Task: estimate the r2SCAN+rVV10 result for Al6CoPd4Ru (space group No. 139) (remark: doubtful: the cell and its end members may not have kept one structure).
Answer: energy relative to the composition-weighted average of CoPd2Al3 and RuPd2Al3 in their P4/mmm forms 8.572 meV/atom